First-principles data

Formula & Space group & Theory & Result & expt. \\
\hline
V2TeO7 & Pca21 & r2SCAN & density 3.17 g/cm³; energy above competing phases 21 meV/atom; cohesive energy 5.18 eV/atom & - \\
Ru$_2$O$_5$ & No. 136 & r2SCAN & density 5.32 g/cm³; energy above competing phases 98 meV/atom; cohesive energy 4.76 eV/atom & - \\
AlF3 & P1 & r2SCAN & density 3.12 g/cm³; energy above competing phases 43 meV/atom; cohesive energy 5.38 eV/atom & AlF3 (R-3c): density 3.07 g/cm³ (288 to 298 K), cohesive energy 2067.5 kJ/mol (298.15 K, enthalpy of atomisation at 298 K) \\
Ti$_4$Au$_2$C$_2$N & No. 164 & r2SCAN & density 9.22 g/cm³; energy above competing phases 29 meV/atom; cohesive energy 6.10 eV/atom; states at Fermi level 0.64 per eV per atom & - \\
In$_2$Mo$_3$O$_{12}$ (indium molybdate) & No. 15 & r2SCAN & density 5.40 g/cm³; energy above competing phases 53 meV/atom; cohesive energy 5.27 eV/atom & - \\
Ti$_2$CoAl$_3$ & No. 123 & r2SCAN & density 4.50 g/cm³; energy above competing phases 39 meV/atom; cohesive energy 4.62 eV/atom; states at Fermi level 0.52 per eV per atom & - \\
LaRuAl$_4$Si$_2$ & No. 123 & r2SCAN & density 4.60 g/cm³; energy above competing phases 5 meV/atom; cohesive energy 4.82 eV/atom; states at Fermi level 0.35 per eV per atom & - \\
BaLaAlTiO6 & P4/nmm & r2SCAN & density 6.29 g/cm³; energy above competing phases 19 meV/atom; cohesive energy 6.61 eV/atom & - \\
VCrCo2 & Fm-3m & r2SCAN & density 7.76 g/cm³; energy above competing phases 53 meV/atom; cohesive energy 4.43 eV/atom; states at Fermi level 0.81 per eV per atom & - \\
FeSi$_{22}$O$_{44}$(PO$_4$) & No. 1 & r2SCAN & density 2.67 g/cm³; energy above competing phases 19 meV/atom; cohesive energy 6.36 eV/atom & - \\
Sr$_{11}$Ta$_3$O$_{18}$ & No. 150 & r2SCAN & density 6.00 g/cm³; energy above competing phases 38 meV/atom; cohesive energy 6.08 eV/atom & - \\
ThAl$_4$ & No. 191 & r2SCAN & density 4.83 g/cm³; cohesive energy 4.16 eV/atom; states at Fermi level 0.197 per eV per atom & - \\